Calculated properties

| Crystal | Space group | System | Functional | Volume per atom [Å³ per atom] |
|---|---|---|---|---|
| ReRu intermetallic | P3m1, #156 | biaxial ε∥ = -1.5%, (0001) plane | PBEsol | 13.6 |